Formula; Space group; Case; Method; Remark; Result
zircon-type hafnium silicate; -; Y–Y defect pair (Y_Hf–Y_Hf), charge 0, spin 1, about C2h symmetry, nucleus: O with 1 Si at 1.62 Å, 1 Hf at 2.10 Å and 1 Y at 2.33 Å, 2.88 Å from the atom with the most spin, mean of 4 alike; DD-PBE0 on HSE06 geometries; -; "Fermi contact hyperfine coupling a_iso of ¹⁷O -1.03 MHz; anisotropic ¹⁷O hyperfine coupling constant b (A∥ = a + 2b) -1.51 MHz; ¹⁷O NQCC -3.35 MHz; integrated spin magnetization in the atom's Voronoi volume 0.015 electrons"
the gas-phase abstraction Al(C2H5)3 + H → Al(C2H4)(C2H5)2 + H2; -; -; ωB97X-D3(BJ); -; "Hirshfeld charge q(Al) in the first product 0.48 e; r(H-H) for the newly formed bond in product 2 0.76 angstrom; Mayer bond order of the new H-H bond in the second product 1.00"
gaseous Pd(PF3)3; -; name: tris(trifluorophosphine)palladium; G0W0@ωB97X-D3(BJ)//ωB97X-D3(BJ); not checked against measurements; "ionization energy of occupied level 1, counted from the highest, degenerate levels grouped 9.6 eV; ionization energy of occupied level 2, counted from the highest, degenerate levels grouped 9.9 eV; ionization energy of occupied level 3, counted from the highest, degenerate levels grouped 10.8 eV; ionization energy of occupied level 4, counted from the highest, degenerate levels grouped 13.7 eV; ionization energy of occupied level 5, counted from the highest, degenerate levels grouped 14.4 eV; ionization energy of occupied level 6, counted from the highest, degenerate levels grouped 16.0 eV"
parallel bilayer of WSi2N4 in AbBcBbA AbBcBbA stacking; -; ε_biaxial = -2%, registry given bottom first, anions in caps; r2SCAN+rVV10; not checked against measurements; "energy relative to AbBcBbA BcCaCcB stacking 57.38 meV per unit cell; vertical separation between the closest atomic planes of neighboring layers 3.447 angstrom"
clean (111) facet of bixbyite-structured Y2O3; -; "F atom (in F5Mo; bonded to Mo, and to Y of the surface) of reacted MoF6 (split into F5Mo (on O and Y) and F (on Y)), surface coverage 0.52 nm⁻²"; PBEsol ΔSCF on r2SCAN+rVV10 geometries; "its lab check passed, but had no case like this; other products may be lower; less sure, as electrons probably drifted into a level that the hole pulls down"; BE(F 1s) relative to E_vac of the surface prior to adsorption (single-line experimental calibration) 690.27 eV
amorphous In-Ga-Zn-O (In:Ga:Zn = 2:1:2); -; "O atom (bonded to 3 In and 1 Zn; 3.00 Å from the defect) at interstitial H (charge +1; as a hydroxyl; nearest metals Zn at 2.5 Å, In at 2.6 Å, In at 2.7 Å, Zn at 2.9 Å and In at 3.1 Å)"; r²SCAN; "such values missed their lab check; a learned potential made the glass; the sign means little, as η is near 1"; "¹⁷O NMR quadrupolar coupling parameter C_Q -3.14 MHz; asymmetry parameter η of the electric field gradient tensor 0.96"
Pt2Al3; P-3m1; unsupported (10-10) film with a thickness of 1.17 nm, made, 10 atomic layers, symmetric Al termination; PBEsol on rescaled r2SCAN geometries; not checked against measurements; "E − E_bulk per atom (0 K, μ of excess atoms set to that of metallic Al) 0.242 eV per atom; excess energy normalised by nominal surface area (T = 0 K, extra atoms referred to aluminum metal) 1.42 J/m²"
hexagonal lanthanum oxide; P-3m1; Ge substitutional on La, q = -3; r²SCAN; -; "Bader charge of one La atom 3.5 Å from the defect center (lower value of the 2 types at that distance) 2.02 e; Bader charge of one La atom 3.5 Å from the defect center (higher value of the 2 types at that distance) 2.08 e; mean Bader charge on the 3 La atoms in the lower-valued of 2 groups at 3.6 Å from the defect centre 2.02 e; Bader charge of one La atom 3.6 Å from the defect center (higher value of the 2 types at that distance) 2.08 e; Bader partial charge q on one oxygen atom lying 3.7 Å from the defect center -1.38 e; Bader partial charge q on one lanthanum atom lying 4.0 Å from the defect center 2.10 e"